DFT results

AM05 predicts that the (100) surface of MnP-type FeP (space group Pnma) (10.2 Å film) (remark: not the ground state) has a density of states N(E) averaged over approximately E_F ± 0.2 eV of 0.783 states/eV per atom, a spin polarisation of the electronic states near the Fermi level of -22.95 % and a maximum site-projected spin moment of 1.143 μ_B.

PBE predicts that tetragonal Hf2V2GeSi (space group P4mm, #99) has a lattice constant a of 3.683 Å and a unit-cell edge length c of 7.229 Å.